BaMgF$_{2}$Br$_{2}$ (Cm, #8) was studied in r²SCAN, where its d$_{avg}$ (Br site to first-shell neighbours) equals 2.647 angstrom.

Within GGA-PBE, PbGeBr$_{4}$ (C2/m, #12) is found to have a d$_{avg}$ (Br site to first-shell neighbours) of 3.304 angstrom.

Within PBE+D3(BJ), PbSiBr$_{6}$ (C2, #5) is found to have a d$_{avg}$ (Br site to first-shell neighbours) of 2.431 angstrom.